[r2SCAN meta-GGA] SrCuH3 in Cmc21, orthorhombic: a-axis hole mass m_h,a = 0.46 m_e, effective hole mass parallel to b = 0.57 m_e, effective mass of holes in the c direction = 0.67 m_e
[r2SCAN meta-GGA] epsilon-TiH2 in I4/mmm: volume-normalised absorption cross-section of a small spherical particle in water over 400–700 nm = 19 μm²/μm³, volume-normalised absorption cross-section of a small spherical particle in water over 700–1350 nm = 5.4 μm²/μm³
[r2SCAN shifted to the HSE06 gap] Ba2Cu2PuS5 in C2/m: long-wavelength limit of the optical refractive index n_∞ = 2.74, ε_inf = 7.52, index of refraction at 589 nm = 2.68, static electronic birefringence = 0.422, birefringence Δn at 589 nm = 0.247, direct optical absorption onset E_onset at 1 μm⁻¹ = 1.28 eV
[r2SCAN meta-GGA] ZrNi4Si2 in P42/mnm, tetragonal: unscreened intraband plasma energy = 2.98 eV, unscreened plasma energy (minimum over polarisation directions) = 2.83 eV, energy of the lowest plasmon mode = 18.55 eV, plasmonic FOM (−Re ε/Im ε) at 633 nm = 0.42, solar-weighted absorptance of an optically thick sample = 40 %, daylight transmittance of a 10 nm film = 31 %